Calculations on a (223)-oriented surface of titanium nitride TiN (Fm-3m, No. 225) (unreconstructed, vicinal to N-terminated (111), second most stable step-edge termination (PBEsol, mid-range chemical potentials), lowest-coordinated atom 3-fold Ti, deficit of 1.3 N atoms per period relative to bulk plus terraces) with RPBE on rescaled PBEsol geometries (remark: not checked against measurements) yield a work function φ of 4.73 eV. Measurements on TiN (Fm-3m) find a work function of 4.7 eV.
Calculations on bare RuO2(110) with RPBE (remark: the slab's magnetism may be an artefact) yield a work function φ of 5.34 eV.
Calculations on a (011)-oriented surface of titanium silicide TiSi (Pnma, No. 62) (outer planes as cut: Ti2/Si2/Si2/Ti2 at depths of 0.0/0.8/1.4/2.2 Å, axes: 6.5 × 3.6 × 5.0 Å) with rev-vdW-DF2 (remark: not checked against measurements) yield a work function φ of 3.76 eV.
With r²SCAN+rVV10//rev-vdW-DF2, we obtain for the (102) surface of Rh2Si (Pnma) (outer planes as cut: Si/Rh/Rh/Rh at depths of 0.0/0.2/0.7/1.1 Å, axes: 5.5 × 3.9 × 7.4 Å) (remark: not checked against measurements) a work function φ of 4.87 eV.
Calculations on the (775) surface of Cu (Fm-3m) (unreconstructed, vicinal to (111)) with DFT-PBEsol (remark: not checked against measurements) yield a work function φ of 4.78 eV. Experiment gives Cu (Fm-3m) a work function of 4.48 eV (approximate, photoelectric threshold).
Calculations on a (223)-oriented surface of nickel silicide NiSi₂ (fluorite structure, unreconstructed, terrace ending in a whole Si-Ni-Si layer, vicinal to (111), lowest-energy edge termination in PBEsol at midway chemical potentials, whose least coordinated atom is Si with 5 neighbours, stoichiometric) with RPBE on rescaled PBEsol geometries (remark: not checked against measurements) yield a work function φ of 4.63 eV.
With RPBE, we obtain for a pseudomorphic platinum monolayer on iridium (111) (remark: the added element's arrangement is assumed) a work function φ of 5.33 eV.
Calculations on a (221)-oriented Rh surface (Fm-3m, No. 225) (unreconstructed (111) vicinal) with RPBE on rescaled PBEsol geometries (remark: not checked against measurements) yield a work function φ of 4.65 eV. Experimentally, Rh (Fm-3m) has a work function of 4.58 eV (effective work function).
Calculations on a pseudomorphic ruthenium monolayer on molybdenum (110) with DFT-PBEsol (remark: the added element's arrangement is assumed) yield a work function φ of 4.57 eV.
With rev-vdW-DF2, we obtain for a (103)-oriented surface of Nb-Al compound NbAl₃ (I4/mmm, No. 139) (outer planes as cut: Al/Nb/Al/Al at depths of 0.0/0.6/1.2/1.7 Å, axes: 3.8 × 3.8 × 8.6 Å) (remark: not checked against measurements) a work function φ of 4.49 eV.
Calculations on a pseudomorphic Ag bilayer on the Ru(0001) surface with r²SCAN+rVV10 (remark: the added element's arrangement is assumed) yield a work function φ of 4.69 eV.
Calculations on the (2 2 -1) surface plane of molybdenum silicide MoSi₂ (C11b structure, unreconstructed, vicinal to (110), lowest-energy edge termination in PBEsol at midway chemical potentials, whose least coordinated atom is Si with 5 neighbours, with 1 more Si atom per period than the crystal and its terraces would have) with RPBE on rescaled PBEsol geometries (remark: not checked against measurements) yield a work function φ of 4.12 eV.
With r²SCAN+rVV10 on rescaled PBEsol geometries, we obtain for a (210)-oriented W surface (Im-3m, No. 229) (unreconstructed (110) vicinal) (remark: not checked against measurements) a work function φ of 4.40 eV. Experiment gives it a work function of 4.34 eV ((210) face, 298 K, field emission).
With r²SCAN+rVV10//rev-vdW-DF2, we obtain for a (213)-oriented surface of platinum silicide Pt₂Si (I4/mmm, No. 139) (outer planes as cut: Si/Pt/Pt/Si at depths of 0.0/0.3/1.0/1.3 Å, axes: 4.0 × 4.0 × 6.0 Å) (remark: not checked against measurements) a work function φ of 5.17 eV. When Pt2Si (I4/mmm) is measured, the work function is 5.6 eV (approximate mid-value of reported values).
Calculations on a (211)-oriented surface of tungsten silicide WSi₂ (I4/mmm, No. 139) (outer planes as cut: Si/W/Si/Si at depths of 0.0/0.5/1.0/1.4 Å, axes: 3.2 × 3.2 × 7.9 Å) with RPBE//rev-vdW-DF2 (remark: not checked against measurements) yield a work function φ of 4.48 eV. As measured, WSi2 (I4/mmm) has a work function of 4.7 eV (approximate mid-value of reported values).
Calculations on a (210)-oriented surface of ruthenium silicide RuSi (Pm-3m, No. 221) (outer planes as cut: Ru/Si/Ru/Si at depths of 0.0/0.7/1.3/2.0 Å) with RPBE//rev-vdW-DF2 (remark: not checked against measurements) yield a work function φ of 4.14 eV.